Formula	Symmetry	Case	Functional	Cell volume per atom [A^3/atom]
CdMnCs2Br6	P-3m1	superlattice, 1/1 stacking	SOGGA	32.2
Cu3SrSi	P4/nmm	-	GGA-PBEsol	17.1
Ir5Pd5Ta2	P2/c	superlattice, 2/2 stacking	PET-OMAD-S (machine-learned potential)	14.7
Ag2CaSr3Sb2	P-4m2	-	GGA-PBEsol	28.9